Simulation summary

Mg2Pt in I4/mcm, (101) surface, 18.9 Å film | DFT-LDA (remark: doubtful) | electronic density of states near the Fermi level (within about 0.2 eV): 0.338 states/eV per atom
CrBr2 in P42/mnm, (001) surface, 5.6 Å film | DFT (r2SCAN) | largest on-site spin moment: 3.860 μB
Nb2Ti3 in I4/mmm, No. 139, (001) slab, 21.8 Å thin film | PET-MAD-S 1.6 (machine-learned potential) | surface energy: 1.78 J m-2
antifluorite K2Po, neutral V_K, supercell size: 24 atoms, chemical potential limit: Po-rich | DFT (r2SCAN) | formation energy E_f: 1.21 eV
AgCu4Zn5 in P4/mmm, (110) surface, 8.1 Å film | SG4 (remark: doubtful) | electronic density of states near the Fermi level (within about 0.2 eV): 0.270 states/eV per atom
ScZn2 in P63/mmc, (10-10) surface, 13.5 Å film | hybrid DFT (HSE06) | electronic density of states near the Fermi level (within about 0.2 eV): 0.515 states/eV per atom
NbPtCu4 in F-43m, neutral Cu vacancy, 24-atom cell, from the pure elements | rMS-RPBEl (remark: doubtful: it includes the strain energy of another functional's geometry) | formation energy E_f: 0.75 eV
Fe2CrCSn in P4/mmm, No. 123 | DFT (PBEsol) | ΔHf: -0.04 eV/atom
Zr3Se4 in C2/m, No. 12, (110) slab, 10.4 Å thin film | hybrid DFT (HSE06) | electronic density of states near the Fermi level (within about 0.2 eV): 0.325 states/eV per atom
Ga2Zn4Sc in P2/m, No. 10 | PET-OMat-S (machine-learned potential) | atomic volume: 16.7 Å³ per atom
Al5P2AsSb2 in Imm2, No. 44, (100) slab, 6.1 Å thin film | DFT (PBEsol) | surface energy: 0.79 J m-2
Ni6Pd2CoMn in C2, No. 5 | DFT (PBEsol) | net magnetic moment μ: 0.95 μB per atom
Pd3Al in P4/mbm, neutral H interstitial, 32-atom cell | DFT (PBEsol) | largest atomic shift in the host crystal: 0.177 angstrom
Rh2WMg in P4/mmm, No. 123 | DFT (PBEsol) | ΔHf: -0.32 eV/atom
Ga6PtSr in P4/mmm, No. 123, neutral H_i, 32-atom supercell, elemental reference states | DFT-LDA (remark: doubtful: it includes the strain energy of another functional's geometry) | formation energy E_f: 0.16 eV
NiPd5 in P4/mmm, No. 123, (110) slab, 5.8 Å thin film | HISS | electronic density of states near the Fermi level (within about 0.2 eV): 0.243 states/eV per atom | spin polarization near EF: -26.36 % | largest on-site spin moment: 1.593 μB